First-principles data

transition-state theory on rev-vdW-DF2//r²SCAN+rVV10 (no better than guessing on published processes) predicts that the initial uptake of Co(CO)3(NO) with no inhibitor on clean Cu(111) vs. methylated amorphous SiO2 as a proxy for SiOCH, with Si-CH3 and OH densities of 2.8 and 1.4 nm⁻² (p_precursor = 10 Pa) (remark: this method missed its lab check on sticking probabilities; first steps on ideal surfaces, not a film's selectivity; one patch of a glass that a learned potential made; the limits are for a further step that takes 1 s or no time; the slab may have a lower form; this approach missed its lab check on selectivity) has a lower bound on the orders of magnitude by which uptake is faster on Cu(111) than on SiOCH at 150 °C of 12.8, a lower bound on the orders of magnitude by which uptake is faster on Cu(111) than on SiOCH at 250 °C of 7.8, a lower bound on the orders of magnitude by which uptake is faster on Cu(111) than on SiOCH at 350 °C of 4.6, a maximum log10 ratio of uptake rates, Cu(111) over SiOCH, at 150 °C (upper bound) of 16.5, a maximum log10 ratio of uptake rates, Cu(111) over SiOCH, at 250 °C (upper bound) of 13.4 and a maximum log10 ratio of uptake rates, Cu(111) over SiOCH, at 350 °C (upper bound) of 11.2.